Calculated properties

Formula	Space group	Case	Functional	Remark	Result
peroxide defect formed by hole self-trapping (charge state +2) in low-density a-InGaZnO4 (5.53 g/cm³)	-	on atoms within a few Å of an O site at the top of the valence band, originally bonded to Ga at 1.83 Å, Zn at 1.90 Å, Zn at 1.91 Å	DD-PBE0	a learned potential made the glass; not checked against measurements, and a related check on crystals missed; one site in one model	transition level below conduction band (+2/0) 2.52 eV; transition level above valence band (+2/0) 1.26 eV
the reaction Rh(CH3C(O)CHC(CH2)O)(cod)* → Rh(cod)* + CH3C(O)CHC(CH2)O* on Rh(111)	-	cod: 1,5-cyclooctadiene	optB88-vdW//rev-vdW-DF2	the same calculation in rev-vdW-DF2 missed its lab check	activation barrier from the adsorbed reactant 0.32 eV
isolated Fe⁰–Ir⁰ atom pair	-	lowest electronic state found, relative to the separate atoms	scalar-relativistic ωB97M-V	not checked against measurements; lacks spin-orbit coupling, which matters here	interaction energy (1 Å apart) 138.5 eV; interaction energy (1.1 Å apart) 81.84 eV; interaction energy (1.2 Å apart) 47.99 eV; interaction energy (1.3 Å apart) 27.93 eV; interaction energy (1.4 Å apart) 16.18 eV; interaction energy (1.5 Å apart) 9.421 eV
SiH* ⟶ H* + Si* dissociation on the Si-terminated (110) facet of Mo3Si	-	-	rev-vdW-DF2	this method missed its lab check	activation barrier from the adsorbed reactant 0.29 eV
freestanding (110)-oriented tetragonal ZrO2 (P42/nmc) thin film with a thickness of 4 cation layers	-	indexed on a 3.6 × 3.6 × 5.2 Å cell, in-plane lattice relaxed, with areas as cut, bare, held to its symmetry	one-shot HSE06 on r2SCAN+rVV10 orbitals and geometries	this method missed its lab check; keeps its phase only while its symmetry is held; the k-mesh can miss a band edge	ionisation energy (from the bulk band edge, mean of both faces) 8.99 eV
rearranged hydroxylated (OH-terminated) hexagonal La2O3(0001) surface at an adsorbed HF coverage of 5.0 nm⁻²	-	removal of one surface atom as LaF3(g), 1.20 nm² cell	RPBE//r2SCAN+rVV10	not checked against measurements; a rebuilt layer, which a real surface needn't reach; an upper bound	removal energy (at the easiest site found, with any ligands taken from the surface) 2.32 eV
diamond cubic elemental silicon	Fd-3m, No. 227	Sn–Pt defect pair (Sn_{Si}–Pt_{Si}), net spin 0 μB at charge 0 and 1 μB at charge -1	DFT-HSE06	the spin is unsure	mass-weighted displacement ΔQ between the charge states (0/-1) 1.80 amu^½ Å; largest displacement of an atom between the charge states (0/-1) 0.09 Å
amorphous In-Ga-Zn oxide (In:Ga:Zn = 5:1:6)	-	O atom (bonded to 2 In, 1 Ga and 1 Zn; 3.27 Å from the defect) at an O vacancy holding two H (charge +2; as one H on metal and a hydroxyl; the missing O was bonded to 2 In and 1 Ga; nearest metals Ga at 1.7 Å, In at 2.1 Å, Zn at 3.2 Å, In at 3.3 Å and Zn at 3.4 Å)	LAK on r2SCAN geometries	such values missed their lab check; a learned potential made the glass	quadrupole coupling C_Q of ¹⁷O 3.51 MHz
OH⁻ attack on a SiH2F-GeH3 cluster representing SiGe with Si–Ge bond rupture in aqueous medium	-	3 further explicit waters, etchant at 1 mol/L, associative path	r2SCAN-D4/SMD//B3LYP-D4	this method missed its lab check; the change with temperature is unreliable; rough, as its top isn't a saddle; ωB97M-V's barriers for Ge and SiGe are far above those from measured etch rates	log10 of the Eyring rate per bond in s⁻¹ (80 °C, 1 mol/L of etchant) 6.6
Fe:Hf0.5Zr0.5O2 in the antipolar Pbca phase, 6.25 cation% Fe, with compensating V_O on 1.56% of O sites	-	stress-free, one quasi-random Hf15Zr15Fe2O63 cell	HSE06 on r2SCAN+rVV10 geometries	not checked against measurements	energy relative to the polar Pca21 phase -2.7 meV per formula unit
nickel disilicide	Fm-3m, No. 225	off-center H on the Ni site	LAK + defect scattering theory	not checked against measurements; the real crystal may never be dilute in its defects	residual resistivity in the dilute limit 22.8 μΩ cm per at.%
one La interstitial in phosphorus-doped silica glass with one P per eight Si	-	charge +2, Fermi level at mid-gap, mean over cells' lowest sites	PBEsol on r2SCAN geometries	not checked against measurements; the glass is a bond-switching model; an electronic state is unsure	solution energy (against bulk La) -0.68 eV; solution energy (against a free La atom) -5.43 eV
*BCl3 → *BCl2 + *Cl over Ru(0001)	-	-	harmonic transition-state theory on rev-vdW-DF2	this method missed its lab check on barriers	log10 of the forward rate constant in s⁻¹ (200 °C) 12.4; log10 of the forward rate constant in s⁻¹ (300 °C) 12.4; log10 of the forward rate constant in s⁻¹ (400 °C) 12.5; log10 of the backward rate constant in s⁻¹ (300 °C, per site at unit coverages) 4.2; log10 of the reaction probability per collision from the gas (300 °C) 0.0
F-covered GaN(10-10) at a coverage of 18.3 F atoms/nm², starting from the clean surface	-	0.99 nm² cell	HSE06//r2SCAN+rVV10	a rebuilt layer, which a real surface needn't reach	shift of the vacuum level from the unmodified surface (against the potential deep in the slab) 2.92 eV
NH* + O* → OH* + N* step on the Al/Co-terminated (110) facet of CoAl	-	-	r2SCAN+rVV10//rev-vdW-DF2	not checked against measurements; the slab's lower magnetic state isn't used	reaction energy (each species adsorbed separately) 0.30 eV
Y3Ru	Pnma	r2SCAN structure, axes c < a < b	r2SCAN + Boltzmann transport with a constant mean free path	this method missed its lab check; the bands' parts of the mean Hall coefficient nearly cancel, so unequal scattering could change even its sign	ordinary weak-field Hall coefficient at 295 K (negative if electron-like) (field along a) -2.73 ×10⁻¹⁰ m³/C; ordinary weak-field Hall coefficient at 295 K (negative if electron-like) (field along b) -8.79 ×10⁻¹⁰ m³/C; ordinary weak-field Hall coefficient at 295 K (negative if electron-like) (field along c) 4.43 ×10⁻¹⁰ m³/C; ordinary weak-field Hall coefficient at 295 K (negative if electron-like) (averaged over directions) -2.36 ×10⁻¹⁰ m³/C